Calculations on AgCu2Al (Pm) with PET-OMAD-S (machine-learned potential) yield a lowest zone-center optical phonon frequency (negative if imaginary) of 48.81 1/cm.
With GGA-PBEsol, we obtain for ZrCo7 (P-6m2) a heat of formation of 0.01 eV/atom.
Calculations on IrNiSi4 (R-3m) with GGA-PBEsol yield a mean atomic volume of 14.2 Å^3/atom.
Calculations on Ta2W3Nb2 (R-3m) with r²SCAN yield a heat of formation of -0.04 eV/atom.
Calculations on MgPd3Cu2 (P-3m1) (+4.5% equibiaxial strain in (10-10)) with LDA (remark: doubtful: the k-mesh, or the interpolation on it, may be too coarse) yield a D(E) averaged from about 0.2 eV below to about 0.2 eV above EF of 0.231 states/eV per atom.
Calculations on Mg4Pd3Cd (R-3m) with optPBE-vdW yield a mean atomic volume of 17.3 Å^3/atom.
Calculations on BaPdS2 (Cmcm) with HSE yield a first-shell Ba bond distance (max.) of 3.434 angstrom.
With GGA-PBEsol, we obtain for RaPdCl6 (R-3m) a calculated band gap of 0.67 eV.